[r2SCAN+rVV10] K3SbI6 (P2_1/c): electron occupation of the 3p subshell per potassium atom = 6.0, occupied K 3p band centre relative to the VBM = -12.91 eV, electron occupation of the 5s subshell per antimony atom = 2.0, occupied Sb 5s band centre relative to the VBM = -7.85 eV, electron occupation of the 5p subshell per antimony atom = 2.4, electron occupation of the 5p subshell per iodine atom = 5.5
[r2SCAN meta-GGA] Hf3Rh2Ga3 (P-62m): electron occupation of the 5d subshell per hafnium atom = 2.9, occupied Hf 5d band centre relative to EF = -2.77 eV, electron occupation of the 4d subshell per rhodium atom = 8.3, occupied Rh 4d band centre relative to EF = -3.28 eV, electron occupation of the 4s subshell per gallium atom = 1.1, occupied Ga 4s band centre relative to EF = -6.62 eV
[r2SCAN meta-GGA] Mg5In6Sn (Immm): electron occupation of the 5s subshell per indium atom = 1.4, occupied In 5s band centre relative to EF = -5.26 eV, electron occupation of the 5p subshell per indium atom = 2.5, occupied In 5p band centre relative to EF = -3.17 eV, electron occupation of the 5s subshell per tin atom = 1.6, occupied Sn 5s band centre relative to EF = -6.67 eV
[r2SCAN meta-GGA] GdCoGa2 (Cmmm): electron occupation of the 4s subshell per gallium atom = 1.1, occupied Ga 4s band centre relative to EF = -6.64 eV, electron occupation of the 4p subshell per gallium atom = 2.3, occupied Ga 4p band centre relative to EF = -2.74 eV
[r2SCAN meta-GGA] Ti5InBi2 (I4/mcm): electron occupation of the 6s subshell per bismuth atom = 1.6, occupied Bi 6s band centre relative to EF = -12.00 eV, electron occupation of the 6p subshell per bismuth atom = 3.7, occupied Bi 6p band centre relative to EF = -3.76 eV
[r2SCAN meta-GGA] NaInGe (F-43m): electron occupation of the 5s subshell per indium atom = 1.2, occupied In 5s band centre relative to EF = -5.82 eV, electron occupation of the 5p subshell per indium atom = 1.9, occupied In 5p band centre relative to EF = -3.23 eV, electron occupation of the 4s subshell per germanium atom = 1.4, occupied Ge 4s band centre relative to EF = -8.55 eV
[r2SCAN+U+rVV10] Co(NH3)2Cl2 (C2/m): electron occupation of the 3p subshell per chlorine atom = 5.7, occupied Cl 3p band centre relative to the VBM = -1.97 eV
[r2SCAN meta-GGA] La5Co2In (Immm): electron occupation of the 5d subshell per lanthanum atom = 2.3, occupied La 5d band centre relative to EF = -1.56 eV, electron occupation of the 4f subshell per lanthanum atom = 0.2, occupied La 4f band centre relative to EF = -1.18 eV, electron occupation of the 3d subshell per cobalt atom = 8.0, occupied Co 3d band centre relative to EF = -1.55 eV
[r2SCAN meta-GGA] La2IrZn7 (P-4m2): electron occupation of the 5d subshell per lanthanum atom = 2.7, occupied La 5d band centre relative to EF = -2.13 eV, electron occupation of the 4f subshell per lanthanum atom = 0.2, occupied La 4f band centre relative to EF = -1.52 eV, electron occupation of the 5d subshell per iridium atom = 8.4, occupied Ir 5d band centre relative to EF = -2.32 eV
[r2SCAN+U] LiTl2PuBr6 (P21/c): electron occupation of the 6s subshell per thallium atom = 2.0, occupied Tl 6s band centre relative to the VBM = -3.68 eV, electron occupation of the 6p subshell per thallium atom = 0.7, electron occupation of the 6d subshell per plutonium atom = 1.9, electron occupation of the 5f subshell per plutonium atom = 5.3, occupied Pu 5f band centre relative to the VBM = -0.56 eV
[r2SCAN meta-GGA] Y2Ir4ZnSi3 (P-4m2): electron occupation of the 4d subshell per yttrium atom = 2.1, occupied Y 4d band centre relative to EF = -3.07 eV, electron occupation of the 5d subshell per iridium atom = 8.2, occupied Ir 5d band centre relative to EF = -3.34 eV, electron occupation of the 3d subshell per zinc atom = 9.9, occupied Zn 3d band centre relative to EF = -7.59 eV
[r2SCAN meta-GGA] Ba6PdPt2Ag (R3): electron occupation of the 4d subshell per silver atom = 9.9, occupied Ag 4d band centre relative to EF = -4.98 eV
[r2SCAN+U] kieserite-type NiSeO4·H2O: electron occupation of the 3d subshell per nickel atom = 8.2, occupied Ni 3d band centre relative to the VBM = -2.26 eV, electron occupation of the 1s subshell per hydrogen atom = 0.4, occupied H 1s band centre relative to the VBM = -7.49 eV, electron occupation of the 4p subshell per selenium atom = 1.4, occupied Se 4p band centre relative to the VBM = -5.76 eV
[r2SCAN meta-GGA] Ti3Al5 (I4/mmm): electron occupation of the 3d subshell per titanium atom = 3.1, occupied Ti 3d band centre relative to EF = -1.58 eV, electron occupation of the 3p subshell per aluminum atom = 2.3, occupied Al 3p band centre relative to EF = -3.58 eV
[r2SCAN meta-GGA] TlAl(BO3)2 (R-3): electron occupation of the 6s subshell per thallium atom = 0.8, occupied Tl 6s band centre relative to the VBM = -5.47 eV, electron occupation of the 6p subshell per thallium atom = 0.7, occupied Tl 6p band centre relative to the VBM = -3.38 eV, electron occupation of the 3p subshell per aluminum atom = 0.7, occupied Al 3p band centre relative to the VBM = -4.64 eV
[r2SCAN meta-GGA] Ti4HgCdN2 (P-6m2): electron occupation of the 2p subshell per nitrogen atom = 4.2, occupied N 2p band centre relative to EF = -5.63 eV
[r2SCAN meta-GGA] MgVNi14 (P4/mmm): electron occupation of the 3d subshell per vanadium atom = 3.9, occupied V 3d band centre relative to EF = -2.63 eV, electron occupation of the 3d subshell per nickel atom = 8.8, occupied Ni 3d band centre relative to EF = -2.25 eV
[r2SCAN meta-GGA] pyrite-type CoTe2: electron occupation of the 3d subshell per cobalt atom = 7.9, occupied Co 3d band centre relative to EF = -1.92 eV, electron occupation of the 5s subshell per tellurium atom = 1.9, occupied Te 5s band centre relative to EF = -12.04 eV, electron occupation of the 5p subshell per tellurium atom = 4.2, occupied Te 5p band centre relative to EF = -3.92 eV
[r2SCAN+rVV10] La3AlVSe7 (P6_3): electron occupation of the 4p subshell per selenium atom = 4.6, occupied Se 4p band centre relative to the VBM = -2.81 eV
[r2SCAN meta-GGA] Sc7Sb2Te2 (Imm2): electron occupation of the 3d subshell per scandium atom = 2.0, occupied Sc 3d band centre relative to EF = -1.60 eV, electron occupation of the 5s subshell per antimony atom = 1.5, occupied Sb 5s band centre relative to EF = -10.28 eV, electron occupation of the 5p subshell per antimony atom = 4.0, occupied Sb 5p band centre relative to EF = -3.49 eV
[r2SCAN+rVV10] Mo2Te3S (P3m1): electron occupation of the 4d subshell per molybdenum atom = 5.4, occupied Mo 4d band centre relative to the VBM = -2.86 eV, electron occupation of the 5s subshell per tellurium atom = 1.8, occupied Te 5s band centre relative to the VBM = -11.67 eV, electron occupation of the 5p subshell per tellurium atom = 4.0, occupied Te 5p band centre relative to the VBM = -3.50 eV
[r2SCAN meta-GGA] Sc3Ru2In (P4/mmm): electron occupation of the 3d subshell per scandium atom = 1.8, occupied Sc 3d band centre relative to EF = -1.89 eV, electron occupation of the 4d subshell per ruthenium atom = 7.5, occupied Ru 4d band centre relative to EF = -1.95 eV, electron occupation of the 5s subshell per indium atom = 1.2, occupied In 5s band centre relative to EF = -5.84 eV
[r2SCAN meta-GGA] Mg2HfPt3 (P-3m1): electron occupation of the 5d subshell per hafnium atom = 3.1, occupied Hf 5d band centre relative to EF = -3.64 eV, electron occupation of the 5d subshell per platinum atom = 9.2, occupied Pt 5d band centre relative to EF = -3.70 eV
[r2SCAN+rVV10] La2ZnInSe5 (Cmc21): electron occupation of the 5d subshell per lanthanum atom = 1.8, electron occupation of the 4f subshell per lanthanum atom = 0.2, occupied La 4f band centre relative to EF = -2.72 eV, electron occupation of the 3d subshell per zinc atom = 10, occupied Zn 3d band centre relative to EF = -7.92 eV, electron occupation of the 5s subshell per indium atom = 1.4
[r2SCAN+rVV10] Ba7BiSb2O2 (I4/mmm): electron occupation of the 5p subshell per barium atom = 5.9, occupied Ba 5p band centre relative to EF = -14.79 eV, electron occupation of the 6s subshell per bismuth atom = 1.8, occupied Bi 6s band centre relative to EF = -11.06 eV, electron occupation of the 6p subshell per bismuth atom = 4.8, occupied Bi 6p band centre relative to EF = -2.65 eV
[r2SCAN meta-GGA] Ti4Mn2Ga5 (P2/m): electron occupation of the 3d subshell per titanium atom = 3.0, occupied Ti 3d band centre relative to EF = -1.49 eV, electron occupation of the 3d subshell per manganese atom = 5.6, occupied Mn 3d band centre relative to EF = -3.02 eV, electron occupation of the 4s subshell per gallium atom = 1.1, occupied Ga 4s band centre relative to EF = -6.67 eV
[r2SCAN+rVV10] C4H18B10N2 (C2/c): electron occupation of the 2p subshell per carbon atom = 2.7, occupied C 2p band centre relative to the VBM = -6.77 eV, electron occupation of the 1s subshell per hydrogen atom = 0.8, occupied H 1s band centre relative to the VBM = -4.90 eV, electron occupation of the 2p subshell per boron atom = 2.4, occupied B 2p band centre relative to the VBM = -4.09 eV
[r2SCAN meta-GGA] YPt6Sn (P4/mmm): electron occupation of the 5p subshell per tin atom = 2.5, occupied Sn 5p band centre relative to EF = -5.27 eV
[r2SCAN meta-GGA] Sc4In2O9 (P-3c1): electron occupation of the 3d subshell per scandium atom = 1.2, occupied Sc 3d band centre relative to the VBM = -2.18 eV, electron occupation of the 5s subshell per indium atom = 0.6, occupied In 5s band centre relative to the VBM = -4.59 eV, electron occupation of the 5p subshell per indium atom = 0.7, occupied In 5p band centre relative to the VBM = -2.82 eV
[r2SCAN meta-GGA] Ca3Cu2Sn4 (C2/m): electron occupation of the 3d subshell per copper atom = 9.8, occupied Cu 3d band centre relative to EF = -3.09 eV, electron occupation of the 5s subshell per tin atom = 1.6, occupied Sn 5s band centre relative to EF = -7.21 eV, electron occupation of the 5p subshell per tin atom = 3.4, occupied Sn 5p band centre relative to EF = -2.22 eV
[r2SCAN meta-GGA] Co8Pt3 (C2/m): electron occupation of the 3d subshell per cobalt atom = 7.7, occupied Co 3d band centre relative to EF = -2.77 eV, electron occupation of the 5d subshell per platinum atom = 9.0, occupied Pt 5d band centre relative to EF = -4.09 eV
[r2SCAN+rVV10] Rb3PaNp3S8 (R-3m): electron occupation of the 4p subshell per rubidium atom = 6.0, occupied Rb 4p band centre relative to the VBM = -12.18 eV, electron occupation of the 6d subshell per protactinium atom = 2.4, electron occupation of the 5f subshell per protactinium atom = 1.8, occupied Pa 5f band centre relative to the VBM = -1.25 eV, electron occupation of the 6d subshell per neptunium atom = 1.9